{"formula": "BiSbTe3", "sg": "P2/m", "case": "vanadium (V, which isn't a vacancy) on Bi's site, an ordered alloy", "xc": "DD-RSH-CAM", "remark": "this charge state isn't settled", "distance between V and its nearest neighbor Te in the -1 charge state [Å]": 2.92, "distance of the V atom from the lattice site, charge -1 [Å]": 0.24}